{"formula": "gallium monoarsenide", "case": "Cᵢ center, defect conc. 1E20/cm³, zero charge, 2 unpaired e⁻", "xc": "HSE06 (partly with r2SCAN force constants) + T-matrix and Boltzmann transport", "remark": "the same calculation in r2SCAN missed its lab check; leaves out scattering by the defect's spin or reorientation; from a small supercell, whose images affect the defect strongly; rough, as an atom is too loosely held to be harmonic", "κL (300 K, boundary MFP 20 nm) [W/(m·K)]": 5.86, "κL (300 K, boundary MFP 100 nm) [W/(m·K)]": 11.5, "κL (300 K, boundary MFP 1000 nm) [W/(m·K)]": 19.5}
{"formula": "ZnInGaO4", "sg": "R3m", "case": "Ag on Ga's site, ordered model, neutral, 1e20 defects/cm³, averaged over directions", "xc": "HSE06 (partly with r2SCAN force constants) + T-matrix and Boltzmann transport", "remark": "the same calculation in r2SCAN missed its lab check; the real, disordered material conducts heat much less well", "κL (300 K, boundary MFP 20 nm) [W/(m·K)]": 4.97, "κL (300 K, boundary MFP 100 nm) [W/(m·K)]": 8.27, "κL (300 K, boundary MFP 1000 nm) [W/(m·K)]": 13.7}
{"formula": "rutile SnO2", "sg": "P42/mnm", "case": "Co on Sn's site, neutral, 1 unpaired electron, 1e20 defects/cm³, averaged over directions", "xc": "HSE06 (partly with r2SCAN force constants) + T-matrix and Boltzmann transport", "remark": "the same calculation in r2SCAN missed its lab check; leaves out scattering by the defect's spin or reorientation", "κL (300 K, boundary MFP 20 nm) [W/(m·K)]": 10.8, "κL (300 K, boundary MFP 100 nm) [W/(m·K)]": 19.9, "κL (300 K, boundary MFP 1000 nm) [W/(m·K)]": 31.4}
{"formula": "m-hafnium(IV) oxide", "case": "As_O center, threefold-coordinated O site, charge state +1, As relaxed off-site into an interstitial–vacancy-like configuration, free-carrier scattering neglected, defect concentration 1×10²⁰ cm⁻³, lattice parameters a < b < c", "xc": "r2SCAN + T-matrix and Boltzmann transport", "remark": "this method missed its lab check on dopants that give free carriers; the defect's scattering is probably a little low; the host's anharmonic force constants fit less well than usual", "κph (∥ a, 300 K) [W/(m·K)]": 9.55, "lattice thermal conductivity along the b axis at 300 K [W/(m·K)]": 10.1, "lattice thermal conductivity perpendicular to the ab plane at 300 K [W/(m·K)]": 8.29}